r2SCAN+U gives TlCoF5 (space group C2/c) a maximum magnetic moment on an individual atom of 2.62 μB, a magnetisation μ_0M of 0.00 T and a min(E_non-FM) − E_FM of -8 meV per magnetic atom.

r2SCAN+U gives Fe5O15Ru3 (space group P6322, hexagonal) a maximum magnetic moment on an individual atom of 3.93 μB, a magnetisation μ_0M of 0.00 T and a min(E_non-FM) − E_FM of -54 meV per magnetic atom.

DFT-r2SCAN gives BaCr5Fe3 (space group C2/m, monoclinic) a maximum magnetic moment on an individual atom of 2.98 μB, a magnetisation μ_0M of 0.00 T and a Fermi-level spin polarization magnitude of 0.00 %.

DFT-r2SCAN gives Co3CuIn2Ti2 (space group Pn-3m, cubic) a maximum magnetic moment on an individual atom of 1.48 μB, a magnetisation μ_0M of 0.00 T, a Fermi-level spin polarization magnitude of 0.00 % and a min(E_non-FM) − E_FM of -27 meV per magnetic atom.

r2SCAN+rVV10 predicts that Nb4S16Ta3Ti2W (space group P-6m2, hexagonal) (remark: the magnetic order is undecided) has a maximum magnetic moment on an individual atom of 0.66 μB, a magnetisation μ_0M of 0.04 T, a Fermi-level spin polarization magnitude of 53 % and a min(E_non-FM) − E_FM of 2.4 meV per magnetic atom.

DFT-r2SCAN gives BaC2Co2 (space group P4/mbm, tetragonal) a maximum magnetic moment on an individual atom of 0.53 μB, a magnetisation μ_0M of 0.00 T, a Fermi-level spin polarization magnitude of 0.00 % and a min(E_non-FM) − E_FM of -23.2 meV per magnetic atom.

DFT-r2SCAN gives CrNi2Ir (space group Imma) a maximum magnetic moment on an individual atom of 2.58 μB, a magnetisation μ_0M of 0.33 T, a Fermi-level spin polarization magnitude of 76 % and a min(E_non-FM) − E_FM of 47 meV per magnetic atom.

DFT-r2SCAN gives MnCuAl (space group Imma) a maximum magnetic moment on an individual atom of 3.93 μB, a magnetisation μ_0M of 0.00 T, a Fermi-level spin polarization magnitude of 0.00 % and a min(E_non-FM) − E_FM of -102 meV per magnetic atom.

r2SCAN+U predicts that BaNiO4Ti (space group Fmm2, orthorhombic) has a maximum magnetic moment on an individual atom of 1.65 μB, a magnetisation μ_0M of 0.00 T and a min(E_non-FM) − E_FM of -101 meV per magnetic atom.

r2SCAN+rVV10 predicts that GeSe4Ta (space group P-6m2, hexagonal) (remark: the magnetic order is undecided) has a maximum magnetic moment on an individual atom of 0.40 μB, a magnetisation μ_0M of 0.00 T, a Fermi-level spin polarization magnitude of 0.00 % and a min(E_non-FM) − E_FM of 0.0 meV per magnetic atom.

DFT-r2SCAN gives La4O5 (space group P-3m1) (remark: the magnetic order is undecided) a maximum magnetic moment on an individual atom of 0.10 μB and a magnetisation μ_0M of 0.00 T.

DFT-r2SCAN predicts that Pt3Ru2V5 (space group Cmmm, orthorhombic) has a maximum magnetic moment on an individual atom of 1.18 μB, a magnetisation μ_0M of 0.00 T, a Fermi-level spin polarization magnitude of 0.00 % and a min(E_non-FM) − E_FM of -47 meV per magnetic atom.